At the r2SCAN meta-GGA level, Cu$_2$SbS$_4$ (P-3m1) shows a magnetic moment of 0.00 μB per atom.
At the DD-r2SCANH with spin-orbit coupling level, GaSbO$_4$ (gallium antimonate) (I4$_1$md) shows a calculated band gap of 3.99 eV.
According to GGA-PBEsol, NaHg$_3$ (P6$_3$/mmc) has a magnetic moment of 0.00 μB per atom.
According to HSE06 hybrid DFT, Rb$_2$KZrOF$_5$ (I4mm) has a calculated band gap of 6.32 eV.
According to r2SCAN meta-GGA, SrRh$_2$P$_2$ (I4/mmm) has a volume of 18.5 Å³ per atom.
According to HSE06 hybrid DFT, Ca$_3$SnS$_4$ (Pmmm) has a volume of 23.7 Å³ per atom.
According to GGA-PBEsol, B2 IrAl (Pm-3m) has a phonon-limited resistivity at 300 K of 3.4 μΩ cm.
According to r2SCAN meta-GGA, CsKAg (Cmcm) has a volume of 63.5 Å³ per atom.
Experiment gives SnSe2 (P-3m1) a cohesive energy of 3.03 eV per atom (heats of formation). Experiment gives SnSe2 (trigonal, P-3m1) a density of 6.01 g/cm³. According to r2SCAN+rVV10, SnSe$_2$ (stannic selenide) (P4$_2$/nmc) has a density of 5.22 g/cm³, an energy above competing phases of 68 meV/atom and a cohesive energy of 3.33 eV/atom.
At the r2SCAN+rVV10 level, Zr(OH)$_2$F$_2$·5H$_2$O (P2/c) shows a volume of 8.2 Å³ per atom.
According to r2SCAN, averaged at 300 K, Ba$_2$GaSbO$_6$ (Fm-3m) has a mean hole mass of 1.90 mₑ.
According to r2SCAN+D4, LuPtAs (F-43m) has a density of 12.19 g/cm³, an energy above competing phases of 363 meV/atom and a states at Fermi level of 0.04 per eV per atom.
At the r2SCAN meta-GGA level, Ac$_2$O$_2$Te (I4/mmm) shows an electron effective mass of 0.45 electron masses.
According to r2SCAN+rVV10, AcOCl (actinium oxychloride) (P4/nmm) (remark: without LO-TO splitting) has a highest zone-center phonon of 450 cm⁻¹.
According to r2SCAN+rVV10, Pb$_3$O(BO$_3$)F (Pbcm) has a volume of 16.2 Å³ per atom.
According to r2SCAN+rVV10, LaPS (P21/m) has a formation energy of -1.92 eV per atom.
According to r2SCAN+rVV10, from the optical spectrum, ZrTiRh (I4mm) has a plasma energy of the free electrons of 3.70 eV.
According to phonons alone in r2SCAN, at 300 K, LaPt2B (P6222) has a mean free path of electrons at 300 K of 6.4 nm.
At the r2SCAN meta-GGA level, LiZnGa (Pnma) shows a magnetic moment of 0.00 μB per atom.
According to r2SCANh, LiCrS$_2$ (R3m) has a band gap by r2SCANh of 2.28 eV and an excess of the least direct gap over the band gap by r2SCANh of 0.21 eV.
At the r2SCAN meta-GGA level, LiBrCl2 (R-3m) shows a formation energy of -1.04 eV per atom.
At the r2SCAN meta-GGA level, Li$_2$LaP$_2$ (I4/mmm) shows a formation energy of -1.07 eV per atom.
At the r2SCAN meta-GGA level, LaLuAl2O6 (Pmc21) shows a density of 7.33 g/cm³ and a cohesive energy of 6.82 eV/atom.
At the r2SCAN meta-GGA level, SrCa3Pd (Aem2) shows a volume of 36.5 Å³ per atom.